Simulation summary

Q: What does HSE06 (partly with r2SCAN force constants) + T-matrix and Boltzmann transport give for interstitial Al in ZnInGaO4 in R3m (ordered model, charge +3, no free-carrier scattering, 1e20 defects/cm³, 300 K, relaxation-time approximation) (remark: the same calculation in r2SCAN missed its lab check on dopants that give free carriers; the defect's scattering is probably a little low; the real, disordered material conducts heat much less well)?
A: The phonon frequency f_50 at 50% of the accumulated κ_ph is 1.2 THz and the phonon mean free path Λ corresponding to a normalized cumulative thermal conductivity of 50% is 290 nm.

Q: What does optB88-vdW//rev-vdW-DF2 give for AlH(CH3)2* dissociation to AlH(CH3)* and CH3* on the Al-terminated Al3Ti(110) surface at a precoverage of 10.0 Cl nm⁻² (cell cross-section 1.4 nm^2) (remark: the same calculation in rev-vdW-DF2 missed its lab check on clean surfaces' barriers; the surface itself rearranges; an adsorbed state may be short-lived; the layer has a lower arrangement that the search missed; may include a further rebuilding of the surface; only an estimate, as no saddle converged)?
A: The E_a from the adsorbed reactant is 1.10 eV.

Task: estimate the DD-RSH-CAM result for La on Nb's site in B-Nb2O5 in C2/c (remark: less sure for a partly filled d or f shell).
Answer: trap level E_t − E_v (2-/0) 2.26 eV and trap depth E_c − E_t (2-/0) 2.56 eV

Q: What does DFT-PBEsol give for W on the Al site at the CSL interface between Al-terminated θ-CuAl2(001) and O-terminated α-quartz SiO2(0001) (1.08 nm² of interface per solute atom, surface cell ratio 3:5, relative rotation 15°, residual SiO2 strain 3.5% / -0.4%) (remark: not checked against measurements; an idealized interface, with no sites tried inside the SiO2; the partner has distorted)?
A: The E_seg,min (from a substitutional site in bulk CuAl2, negative if bound) is -0.17 eV.

Task: estimate the r2SCAN on HSE06 geometries result for the complex formed by carbon incorporated on the oxygen sublattice and titanium incorporated on the hafnium sublattice (CO–TiHf) in HfZrO4 in Pc (polar orthorhombic phase, Hf and Zr in alternate (001) planes, charge -1, spin 1/2, on the O site with 2 Hf and 1 Zr at a mean 2.11 Å, about C1 symmetry, nucleus: O with 1 Hf at 2.02 Å, 1 Ti at 2.09 Å and 1 Zr at 2.14 Å, 2.67 Å from the atom with the most spin) (remark: this charge is never the stable one).
Answer: electric quadrupole interaction constant eQV_zz/h of O-17 1.56 MHz and net unpaired spin inside the atomic Voronoi polyhedron 0.042 electrons

Task: estimate the DFT-HSE06 result for Ga at the Al site near the Al0.25Ga0.75N(0001) interface with Al2O3 on top (Al0.25Ga0.75N(0001)/a-Al2O3, Ga face, interface 1, 1.7 Å into a-Al2O3, site coordinated by 5 O) (remark: one site in one model; this method missed its lab check).
Answer: isotropic part of the 69Ga hyperfine tensor at the atom with the largest spin, charge state -1 5815.3 MHz

Task: estimate the r2SCAN+rVV10 result for a C atom (bonded to 3 H and Cl) of intact adsorbed CH3Cl on clean Cu(111) surface (adsorption density 1.14 nm⁻²).
Answer: d(C–H) 1.09 Å, d(C–Cl) 1.80 Å and height h above the top non-H atom of the adsorbate-free slab 3.2 Å

Task: estimate the r2SCAN ΔSCF on r2SCAN+rVV10 geometries result for a surface Al atom (bonded to 5 O, and to S of the adsorbate; level with the adsorbate-free surface's top heavy atom) beside reacted EtSH (split into C2H5S (on Al) and H (on O)) on clean (1-102) face of Al2O3 in the alpha phase (adsorption density 0.82 nm⁻²) (remark: its lab check passed, but had no case like this; its calibration, in a metal, may not carry over; other products may be lower).
Answer: binding energy E_b of the aluminum 2p3/2 level with respect to the vacuum level of the surface without adsorbates (calibrated to one measured line) 78.91 eV

Task: estimate the RPBE on r2SCAN geometries result for tantalum diffusing by the vacancy mechanism in Ni3Si in Pm-3m (occupying the Ni lattice site, associated with a missing Ni atom) (remark: the same calculation in r2SCAN missed its lab check; an upper bound).
Answer: Q at fixed vacancy concentration 0.60 eV

Task: estimate the rev-vdW-DF2 result for an ordered monolayer of the sulfonic acid C10H5F17O3S (R-SO3H → RSO3* + H*, R = 1H,1H,2H,2H-perfluorodecyl, H* on a surface anion) on uncoated beta-Ga2O3(010) (Γ = 2.91 molecules nm⁻², 2/cell) (remark: this kind of calculation missed its lab check; such changes were mostly too negative).
Answer: work function shift ΔΦ on coating (vacuum-level step, excluding band bending) 0.68 eV

Q: What does HSE06 ΔSCF on r2SCAN+rVV10 geometries give for a C atom (in C12H29N3Ta; bonded to 2 H, N and C; 4.0 Å above the adsorbate-free surface's top heavy atom) of the adsorbed product of the step O-H* + Ta(NtBu)(NEt2)3 → O-Ta(NtBu)(NEt2)2* + HNEt2 on (0001) face of hexagonal-phase La2O3 after hydroxylation, with OH at an areal density of 10.0 nm⁻² (adsorption density 0.83 nm⁻²) (remark: its lab check passed, but had no case like this; one of several forms of this termination; the surface is metastable, as it has a lower form; the product may have lower forms; a little less sure, as it converged slowly)?
A: The binding energy E_b of the carbon 1s level with respect to the vacuum level of the surface without adsorbates (calibrated to one measured line) is 289.14 eV.

Q: What does DFT-r2SCAN give for a free-standing 1.39 nm thick (111) film of TiAl in P4/mmm (indices of the four-atom cell, 6 atomic layers) (remark: magnetic here, unlike the bulk, perhaps spuriously)?
A: The relaxed interlayer distance between layers 1 and 2 from the top is 2.310 Å, the relaxed interlayer distance between layers 2 and 3 from the top is 2.314 Å and the relaxed interlayer distance between layers 3 and 4 from the top is 2.313 Å.